Simulation summary

| Formula | Space group | System | Theory | Remark | Result |
|---|---|---|---|---|---|
| monoclinic zirconium oxide | P2₁/c, no. 14 | nearest-neighbor Sr_{Zr}–Nb_{Zr} pair, charge -2, spin 1/2, about C1 symmetry, nucleus: Sr with 7 O at 2.29 to 2.48 Å, part of the defect, 3.34 Å from the atom with the most spin | PBEsol on HSE06 geometries | - | quadrupole coupling eQVzz/h of ⁸⁷Sr 39.0 MHz; net spin on the atom (in its Voronoi cell) 0.001 electrons |
| ordered Hf₀.₅Zr₀.₅O₂ | Pc, no. 7 | nearest-neighbor Sr_{Hf}–Sr_{Hf} pair, polar orthorhombic phase, Hf and Zr in alternate (001) planes, charge -1, spin 1/2, about C1 symmetry, nucleus: Sr with 8 O at 2.22 to 2.70 Å, part of the defect, 2.28 Å from the atom with the most spin | r²SCAN on HSE06 geometries | this charge is never the stable one; the sign means little, as η is near 1 | quadrupole coupling eQVzz/h of ⁸⁷Sr 49.8 MHz |
| monoclinic hafnium dioxide | P2₁/c, no. 14 | nearest-neighbor Vac_{O}–Sr_{Hf} pair, charge -1, spin 1/2, on the O site with 3 Hf at a mean 2.08 Å, about C1 symmetry, nucleus: Sr with 6 O at 2.27 to 2.54 Å, part of the defect, 3.74 Å from the atom with the most spin | PBEsol on HSE06 geometries | - | quadrupole coupling eQVzz/h of ⁸⁷Sr 95.8 MHz; net spin on the atom (in its Voronoi cell) 0.155 electrons |